- short-circuited CoSi2(001)/Hf0.5Zr0.5O2(001)/CoSi2(001) capacitor with a ferroelectric Pca2_1 film and Si-terminated electrodes, 8 cation planes thick, ordered alloy, fluorite-type CoSi2 strained to fit the film, abrupt single-domain model, polarization counted from cubic fluorite, with 1/2 H added for each outermost cation at its top interface, polarized away from the top interface, at the interface that the polarization points away from: r²SCAN+rVV10 (remark: not checked against measurements; the electrode is strained by up to 5.1%) N_contacts/A for Zr(film)–Si(electrode) 3.8 per nm², minimum distance between Zr in the film and Si in the electrode 3.07 Å, interatomic distance averaged over Zr(film)···Si(electrode) contacts 3.07 Å, N_contacts/A for Hf(film)–Si(electrode) 11.4 per nm², minimum distance between Hf in the film and Si in the electrode 3.32 Å, interatomic distance averaged over Hf(film)···Si(electrode) contacts 3.35 Å